- TiAu2Zn (I4/mmm), on the lattice of TiPd2Zn: DFT (PBEsol) DOS within ~0.2 eV of EF 0.689 states/eV per atom, mean Fermi velocity ⟨vF⟩ 3.308 10⁵ m/s, direction-averaged Drude plasma frequency 4.046 eV, unscreened plasma energy in the basal plane 4.244 eV, intraband plasma energy for polarisation parallel to the c axis 3.617 eV, orientationally averaged ρλ figure of merit 12.10 10⁻¹⁶ Ω m²
- TaZn2 (I4/mmm): HSE06 hybrid DFT bulk modulus B 133 GPa
- FrCs3Br4 (Cmmm), (010) in-plane biaxial strain of -1.5%: r2SCAN meta-GGA cell volume per atom 48.5 Å3/atom
- KYIn2I5Cl (P1): DFT-LDA cell volume per atom 39.3 Å3/atom